1. hexagonal ordered VW0.5Mo0.5Se4 in #187: rev-vdW-DF2 density 6.910 g/cm³, mean distance to the nearest neighbour 2.517 Å, lattice constant a 3.311 Å, lattice constant c 25.66 Å, mean distance from the Se site to its 3 nearest neighbours 2.517 Å
2. zinc-blende ZnS: r2SCAN density 4.133 g/cm³, mean distance to the nearest neighbour 2.334 Å, lattice constant a 5.390 Å, mean distance from the S site to its 4 nearest neighbours 2.334 Å; vs expt.: density = 4.1 g/cm³ (zinc blende, average for mineral), a = 5.42 Å (β)